formula; space group; case; functional; remark; result
monoclinic SnGeSSe₃; Cm; nanosheet, thickness of 2 layers; r2SCAN+D3(BJ); doubtful; ionization energy 5.93 eV
tetragonal BaMgGa; P4/nmm; -; GAM; -; density of states within about 0.4 eV of the Fermi level 0.785 states/eV per atom
tetragonal TiNb₄C₄; I4/m; neutral vacant Ti site (VTi), 36-atom simulation cell, with respect to the elemental phases; DFT-r2SCAN; -; formation energy 3.74 eV
orthorhombic Zr₅C₄N; Immm; -; PET-OMat-S (machine-learned potential); -; bulk modulus 217 GPa
tetragonal ZrRh₂Cu; P4/mmm; neutral C interstitial (Cᵢ), calculated in a cell of 32 atoms; DFT-r2SCAN; -; largest shift of a host atom 0.130 Å
monoclinic Ta₃WCu₄Al₄; Cm; neutral vacant Ta site (VTa) (next to 7 Al, 5 Cu and 4 Ta), calculated in a cell of 36 atoms; DFT-r2SCAN; -; "mean outward shift of the defect site's first shell of neighbours 0.007 Å; largest shift of a host atom 0.078 Å"
orthorhombic Ag₃ZrSe₄; Fmm2; -; DFT-r2SCAN; -; density of states within about 0.4 eV of the Fermi level 0.636 states/eV per atom
Cu2HgSiS4; Pmn21; -; DFT-HSE06; -; volume 19.5 Å³ per atom
Sc2Ir6B; Fm-3m; Y substituting for Sc, 1 in 8; PET-OMAD-S (machine-learned potential); -; substitution energy 0.53 eV
trigonal HfP₂O₆F₂; P3̄m1; -; rVV10; -; lowest optical phonon at the zone centre (negative if imaginary) 20.21 cm⁻¹
NbMo2ReS8; Pmm2; As substituting for S (next to 1 Mo and 2 Re), 1 in 16; r2SCAN+D3(BJ); -; "lattice constant a 3.205 Å; lattice constant b 12.07 Å; lattice constant c 5.554 Å; mean distance from the doped site to its 3 nearest neighbours 2.557 Å; change in volume per atom -0.004 %"
tetragonal V₂Al₃; P4/m; (100) facet, t_film = 9.0 Å; HISS; -; work function 3.75 eV
triclinic NiV₂F₁₂; P1̄; nanosheet, 1-layer; DFT-r2SCAN; -; ionization energy 8.43 eV
6H-SiC; P6₃mc; F at the C position (FC) (site 1 of 3), sublattice concentration 1/24; DFT-r2SCAN; doubtful: the cell, or its vacuum, may be too small for this result; mean distance from the doped site to its 4 nearest neighbours 2.310 Å
tetragonal HfTi₃N₄; I4/mmm; B at the N position (BN) (next to 1 Hf and 5 Ti), sublattice concentration 1/16; DFT-r2SCAN; -; "lattice constant a 4.339 Å; lattice constant c 8.677 Å; mean distance from the doped site to its 6 nearest neighbours 2.162 Å; change in volume per atom 1.034 %"
hexagonal Sc₃Ru₂NiSn₃; P6̄2m; (101̄0) facet, t_film = 12.8 Å; DFT-PBEsol; -; density of states within about 0.2 eV of the Fermi level 0.821 states/eV per atom
monoclinic Cs₂CdAsH; P2₁/m; -; DFT-HSE06; -; theoretical smallest direct gap 2.157 eV
Y3PtZn3Si2; P-62m; -; PET-OMAD-S (machine-learned potential); -; "elastic constant C44 80.69 GPa; Poisson's ratio (Hill average) 0.241; longitudinal speed of sound in a polycrystal 4.926 km/s; transverse speed of sound in a polycrystal 2.877 km/s; elastic Debye temperature 358.6 K"
SrTaF7; P21/m; (010) surface, 10.8 Å film; DFT-HSE06; -; theoretical smallest direct gap 7.511 eV
Ta3NbPt12; Fmm2; -; PET-OMat-S (machine-learned potential); -; bulk modulus 253 GPa
monoclinic KMnCl₃; P2₁/m; (001) facet, t_film = 8.0 Å; HISS; not the ground state; ionization energy 7.55 eV
BaMg2AgGa; I4mm; (100) surface, 4.7 Å film; DFT-PBEsol; -; theoretical band gap 0.00 eV
Ru2Ni5Ge2Si2; P3m1; neutral Ru-on-Si antisite (11-fold site), 33-atom cell; DFT-PBEsol; -; density of states within about 0.4 eV of the Fermi level 0.696 states/eV per atom
rhombohedral Y₂Sc₂GaN₅; R3̄m; neutral Sc interstitial (Scᵢ), calculated in a cell of 30 atoms; DFT-r2SCAN; -; largest shift of a host atom 0.833 Å